Computed values

* Al4 Mg1 in Immm, #71: r²SCAN heat of formation 0.02 eV atom⁻¹
* Ca2 In1 Ni2 in Cmmm, #65: r²SCAN heat of formation -0.24 eV atom⁻¹
* Al1 Ti2 Zr1 in P4/mmm, #123: r²SCAN heat of formation -0.26 eV atom⁻¹
* Au10 Bi1 La1 in Pmmm, #47: r²SCAN heat of formation -0.23 eV atom⁻¹
* Lu2FeAl4Ge2 in I4/mmm: r²SCAN heat of formation -0.54 eV atom⁻¹
* Ba2 Ga1 Ge3 In4 in P4̄m2, #115: r²SCAN heat of formation -0.41 eV atom⁻¹
* Al5 Co24 in I4̄3m, #217: r²SCAN heat of formation -0.10 eV atom⁻¹
* I8 In2 U1 in C2/m, #12: r²SCAN+rVV10 heat of formation -0.75 eV atom⁻¹
* In3 Ru2 Sc3 in P6̄2m, #189: r²SCAN heat of formation -0.48 eV atom⁻¹
* La4AsPTe2 in P2/m: r²SCAN+rVV10 heat of formation -1.91 eV atom⁻¹
* O7 P1 Sc3 in R3m, #160: r²SCAN heat of formation -3.40 eV atom⁻¹
* C₁₈H₁₃F₃INO₂ in P1̄, #2: r²SCAN+rVV10 heat of formation -0.25 eV atom⁻¹
* C₂₅H₂₀Cl₄O₈S₄Si in I4̄, #82: r²SCAN+rVV10 heat of formation -0.19 eV atom⁻¹
* Pb1 Se3 in P2₁/m, #11: r²SCAN+rVV10 heat of formation -0.24 eV atom⁻¹
* Cs3 I8 Tl3 V1 in R3̄m, #166: r²SCAN+U+rVV10 heat of formation -1.09 eV atom⁻¹
* Ge4 Hf2 Zn1 in Cmcm, #63: r²SCAN heat of formation -0.41 eV atom⁻¹